Simulation summary

r²SCAN predicts that ordered K0.5Na0.5BeH3 (I4/mmm) has an enthalpy of formation of -0.24 eV per atom.
r²SCAN predicts that YMoN3 (Pnma) has a D_calc of 5.13 g cm⁻³ and a cohesion energy of 5.94 eV per atom.
GGA-PBE predicts that Rb2NaCrF6 (Fm-3m) has an enthalpy of formation of -2.83 eV per atom.
r²SCAN predicts that Na2Ca6O7 (P-3m1) has an atomic volume of 14.7 Å³ per atom.